Computed values

r²SCAN run on hexagonal LaNi3Zn2 [P6/mmm, hexagonal] finished: mean Bader basin volume (La) = 20.7 Å³, mean Bader basin volume (Ni) = 14.8 Å³, mean Bader basin volume (Zn) = 13.2 Å³
r²SCAN run on monoclinic NaAlW2O8 [C2/c, monoclinic] finished: mean Bader basin volume (Na) = 8.8 Å³, mean Bader basin volume (Al) = 3.2 Å³, mean Bader basin volume (W) = 11.3 Å³, mean Bader basin volume (O) = 16.5 Å³
r²SCAN run on orthorhombic ZrCu7In5 [Imm2, orthorhombic] finished: mean Bader basin volume (Zr) = 16.4 Å³, mean Bader basin volume (Cu) = 13.8 Å³, mean Bader basin volume (In) = 19.3 Å³
r²SCAN run on Mg3Zn2Ga2 [Immm] finished: mean Bader basin volume (Mg) = 6.9 Å³, mean Bader basin volume (Zn) = 21.9 Å³, mean Bader basin volume (Ga) = 30.8 Å³
r2SCAN+rVV10 run on orthorhombic LiAuThTe3 [Cmcm, orthorhombic] finished: mean Bader basin volume (Li) = 4.7 Å³, mean Bader basin volume (Au) = 25.6 Å³, mean Bader basin volume (Th) = 22.9 Å³, mean Bader basin volume (Te) = 42.3 Å³
r²SCAN run on orthorhombic VNiPt [Pmmn, orthorhombic] finished: mean Bader basin volume (V) = 9.3 Å³, mean Bader basin volume (Ni) = 12.0 Å³, mean Bader basin volume (Pt) = 17.4 Å³
r²SCAN run on hexagonal Eu3Ni13B2 [P6/mmm, hexagonal] finished: mean Bader basin volume (Eu) = 16.8 Å³, mean Bader basin volume (Ni) = 12.8 Å³, mean Bader basin volume (B) = 7.7 Å³
r²SCAN run on tetragonal VPd4Pt4 [I4/mmm, tetragonal] finished: mean Bader basin volume (V) = 9.0 Å³, mean Bader basin volume (Pd) = 14.5 Å³, mean Bader basin volume (Pt) = 16.5 Å³
r2SCAN+rVV10 run on orthorhombic BaSrMgSb2 [Cmc21, orthorhombic] finished: mean Bader basin volume (Ba) = 31.9 Å³, mean Bader basin volume (Sr) = 20.7 Å³, mean Bader basin volume (Mg) = 8.4 Å³, mean Bader basin volume (Sb) = 57.9 Å³
r²SCAN run on Pd2HfF8 [C2/m] finished: mean Bader basin volume (Pd) = 14.9 Å³, mean Bader basin volume (Hf) = 9.8 Å³, mean Bader basin volume (F) = 14.3 Å³
r²SCAN run on hexagonal MgCu2 [P63/mmc, hexagonal] finished: mean Bader basin volume (Mg) = 6.2 Å³, mean Bader basin volume (Cu) = 18.0 Å³
r2SCAN+rVV10 run on monoclinic ordered Rb1.5Li0.5NpSe3 [C2/m, monoclinic] finished: mean Bader basin volume (Rb) = 28.3 Å³, mean Bader basin volume (Li) = 4.5 Å³, mean Bader basin volume (Np) = 20.5 Å³, mean Bader basin volume (Se) = 38.7 Å³
r²SCAN run on monoclinic Li3Ca2PaS6 [C2/m, monoclinic] finished: mean Bader basin volume (Li) = 4.0 Å³, mean Bader basin volume (Ca) = 13.0 Å³, mean Bader basin volume (Pa) = 18.3 Å³, mean Bader basin volume (S) = 32.4 Å³
r2SCAN+rVV10 run on orthorhombic C2H3N3O5SZn2 [Pnma, orthorhombic] finished: mean Bader basin volume (Zn) = 9.5 Å³, mean Bader basin volume (C) = 8.9 Å³, mean Bader basin volume (O) = 15.4 Å³, mean Bader basin volume (N) = 12.1 Å³, mean Bader basin volume (H) = 4.5 Å³, mean Bader basin volume (S) = 3.5 Å³
r2SCAN+U run on monoclinic InMoO4 [P21/c, monoclinic] finished: mean Bader basin volume (In) = 11.7 Å³, mean Bader basin volume (Mo) = 9.6 Å³, mean Bader basin volume (O) = 12.7 Å³
r2SCAN+U run on monoclinic Ti5NbO12 [C2/m, monoclinic] finished: mean Bader basin volume (Ti) = 7.0 Å³, mean Bader basin volume (Nb) = 9.0 Å³, mean Bader basin volume (O) = 12.4 Å³